DFT results

## amorphous InGaZnO_x (In/Ga/Zn molar ratio 1/3/6), Ga atom (bonded to 4 O; 3.46 Å from the defect) at an O vacancy (charge +2; the missing O was bonded to 1 Ga and 3 Zn; nearest metals Ga at 2.0 Å, Zn at 2.1 Å, Zn at 2.7 Å, Zn at 2.8 Å and Ga at 3.4 Å)
HSE06 on r²SCAN geometries results
remark: such values missed their lab check; a learned potential made the glass
⁷¹Ga quadrupole coupling constant (C_Q): 19.4 MHz

## amorphous In-Ga mixed oxide with a molar In-to-Ga ratio of 1:5, Ga atom (bonded to 5 O; 3.05 Å from the defect) at an O vacancy holding one H (charge -1; as H on metal; the missing O was bonded to 3 Ga; nearest metals Ga at 1.6 Å, Ga at 1.8 Å, Ga at 2.5 Å, Ga at 3.4 Å and Ga at 3.6 Å)
HSE06 on r²SCAN geometries results
remark: such values missed their lab check; a learned potential made the glass; metals trap two of the electrons, and in HSE06 such forms are almost never as stable as charge +1; the sign means little, as η is near 1
⁷¹Ga quadrupole coupling constant (C_Q): 12.6 MHz